V₁₀Mn (space group C2/m) | DFT-r2SCAN | average Bader volume per V atom: 12.9 Å3 | average Bader volume per Mn atom: 15.7 Å3
RaGdAgTe3 (space group Cmcm) | r²SCAN+rVV10 shifted to the HSE06 gap | computed onset–gap separation (E_onset − E_gap): 0.37 eV | threshold energy for direct absorption of 10 per micrometer: 2.70 eV | direct optical absorption coefficient α at λ = 589 nm: 2.1 per μm | ideal solar cell efficiency for a 0.5 μm thick absorber with direct absorption only: 18.9 %